[r²SCAN+rVV10] CaCs2Te2 (Ibam): ΔE_f = -1.49 eV per atom
[r2SCAN meta-GGA] FeMnCeCaO6 (P21): ΔE_f = -2.72 eV per atom
[r2SCAN meta-GGA] Cu3AsO4 (I-42m): ΔE_f = -0.72 eV per atom
[r2SCAN meta-GGA] Mo2SrO6 (Fm-3m): ΔE_f = -2.48 eV per atom
[r²SCAN+rVV10] Sb2Po2Te (P-3m1): ΔE_f = -0.08 eV per atom
[r²SCAN+rVV10] WSbO5 (P21): ΔE_f = -1.99 eV per atom
[r2SCAN meta-GGA] WMo2N6 (Cmcm): ΔE_f = -0.40 eV per atom
[r²SCAN+rVV10] PtAg3SbTe4 (Pbca): ΔE_f = -0.17 eV per atom
[r2SCAN meta-GGA] Sc2Re (R-3m): ΔE_f = -0.13 eV per atom
[r²SCAN+rVV10] OsSbSe (P21): ΔE_f = -0.21 eV per atom
[r2SCAN meta-GGA] ScZn3N3 (R-3): ΔE_f = -0.54 eV per atom
[r²SCAN+U] LaNi2O5N (I-42m): ΔE_f = -1.53 eV per atom
[r²SCAN+rVV10] Nb2SeS2 (P-1): ΔE_f = -1.11 eV per atom
[r²SCAN+rVV10] HfInPSe6 (P-1): ΔE_f = -0.68 eV per atom
[r2SCAN meta-GGA] NbLa2Ba2As5 (I4/mmm): ΔE_f = -1.08 eV per atom
[r²SCAN+rVV10] BiGa2O5 (Pmc21): ΔE_f = -1.72 eV per atom
[r²SCAN+rVV10] Mo2Cr2Te5 (P-1): ΔE_f = -0.33 eV per atom
[r²SCAN+U] Ru3CuO8 (Cmmm): ΔE_f = -1.13 eV per atom
[r2SCAN meta-GGA] In4B (R-3m): ΔE_f = 0.10 eV per atom
[r²SCAN+rVV10] SnSb2O7 (Pnma): ΔE_f = -1.62 eV per atom
[r2SCAN meta-GGA] Sn3In2Si2 (I4/mmm): ΔE_f = 0.27 eV per atom
[r2SCAN meta-GGA] OsNbO4 (P21): ΔE_f = -2.02 eV per atom
[r2SCAN meta-GGA] FeCo2Pd2Pt (Amm2): ΔE_f = -0.09 eV per atom
[r2SCAN meta-GGA] Ba2Ag2WTe5 (P-1): ΔE_f = -0.84 eV per atom
[HSE06 hybrid DFT] RbK7SrMgW4ReO24As (P1), NSP calculation: ΔE_f = -2.16 eV per atom
[r2SCAN meta-GGA] Nb4Si3 (I-43d): ΔE_f = -0.52 eV per atom
[r2SCAN meta-GGA] Y2Fe2CoIr (C2/m): ΔE_f = -0.35 eV per atom
[r²SCAN+rVV10] Cu2Bi2Se5 (P-3m1): ΔE_f = -0.27 eV per atom
[r2SCAN meta-GGA] WBO4 (I41/amd): ΔE_f = -2.26 eV per atom
[r2SCAN meta-GGA] InMo3N5 (Cm): ΔE_f = -0.40 eV per atom
[r2SCAN meta-GGA] MoZn2O5 (Pnma): ΔE_f = -1.86 eV per atom
[r2SCAN meta-GGA] Nd2Tb4O8(O2) (C2/m): ΔE_f = -3.53 eV per atom